Crystal; Symmetry; System; Functional; Remark; Result
PtAl2; Fm-3m; fluorite structure, strained along the (111) plane normal with transverse dimensions clamped; DFT-PBEsol; -; "true stress at 18% tensile strain 21.3 GPa; true stress at 21% tensile strain 21.6 GPa; true stress at 22.5% tensile strain 21.2 GPa; true stress at 24% tensile strain 20.7 GPa"
Nb2N; P-31m; calcium impurity atoms dissolved, chemical-potential range limited by precipitation of the pure elements or by vacancies forming spontaneously, without other compounds as competing phases; DFT-r2SCAN; this method missed its lab check; "Q (V_Nb mechanism, equilibrium, Nb-rich, from the most stable site) 6.16 eV; equilibrium activation energy for diffusion by the Nb vacancy mechanism, relative to its most stable site (N-rich limit) 4.59 eV"
amorphous mixed oxide of indium, gallium and zinc in the atomic proportions 5:1:3; -; "Zn atom (bonded to 4 O; 3.17 Å from the defect) at interstitial H (charge -1; as a hydroxyl; nearest metals Zn at 2.3 Å, In at 2.6 Å, Ga at 2.8 Å, In at 2.9 Å and Zn at 3.0 Å)"; DFT-r2SCAN; "such values missed their lab check; a learned potential made the glass; it may ionize in a larger cell; metals trap two of the electrons, and in HSE06 such forms are almost never as stable as charge +1"; "⁶⁷Zn quadrupole coupling constant (C_Q) -13.8 MHz; quadrupolar asymmetry parameter ηQ 0.62"
amorphous In-Ga-Zn oxide (In:Ga:Zn = 1:1:2); -; Zn atom (bonded to 4 O at 1.95 to 2.05 Å), defect-free, quenched sample 7; DFT-r2SCAN; "such values missed their lab check; a learned potential made the glass"; "⁶⁷Zn quadrupole coupling constant (C_Q) 21.1 MHz; quadrupolar asymmetry parameter ηQ 0.73"
H2O* dissociation into OH* and H* on Si-terminated Mo3Si(110) with 17.7 preadsorbed O atoms per nm²; -; periodic surface cell of 1.35 square nanometres; harmonic transition-state theory on rev-vdW-DF2; "this method missed its lab check on clean surfaces' barriers; the surface itself rearranges; the layer rearranges into a lower form than its reference; the layer has a lower arrangement that the search missed; the barrier may be far too high, as the path may not begin at the reactant's lowest pose; counts from the reactant's rearranged layer; the top may be too high, as its layer is in a higher form than the reactant's; may include a further rebuilding of the surface; only an estimate, as no saddle converged; may be too fast, as any rise to the separated fragments isn't counted"; "log10 of the forward rate constant in s⁻¹ at 200 °C -13.9; log10 of the forward rate constant in s⁻¹ at 300 °C -9.2; log10 of the forward rate constant in s⁻¹ at 400 °C -5.9"
slab model of the tetragonal Hf0.5Zr0.5O2 (001) surface (P42/nmc, free-standing, 6 cation layers); -; indices defined for lattice constants 3.6, 3.6, 5.2 Å, hafnium and zirconium occupying alternate planes, double-sided adsorption with 4 H2O per side in a 26 Å² cell; PBEsol on r2SCAN+rVV10 geometries; "the same calculation in r2SCAN+rVV10 missed its lab check; it may have no barrier to the lower form; only metastable"; specific surface energy (mean of both faces, relative to the crystal and free H2O at 0 K) -0.99 J m⁻²
amorphous SiO2 slab bearing 4.1 OH per square nanometer of surface; -; "band of the antisymmetric deformation of CH3 bonded to C (mixed with the scissor of CH2 bonded to C and N; 5 modes per cell) at the reacting site after the step O-H* + SiMe3(NEt2) → O-SiMe2(NEt2)* + CH4, slab model with a cell area of 1.5 nm²"; r2SCAN+rVV10; "such values missed their lab check in r2SCAN+rVV10; one small patch, and a learned potential made the glass; the product may have lower forms"; "mean harmonic wavenumber weighted by IR intensity 1488 cm⁻¹; harmonic frequency with H replaced by D 1080 cm⁻¹"
perovskite BaTiO3 with 1 Mg for Ti and 1 O vacancy in 8 formula units; -; lowest arrangement found, stress-free, space group Cm, pseudocubic axes a ≤ b ≤ c, single domain at 0 K and fixed strain; DFT (LDA); "the same calculation in r2SCAN+rVV10 missed its lab check; the cell is polar, so this may be a frozen ferroelectric's response"; "⟨εs⟩ 138; static dielectric constant ε0 in the a direction 180; b-axis static dielectric constant 180; c-axis static dielectric constant 53.3"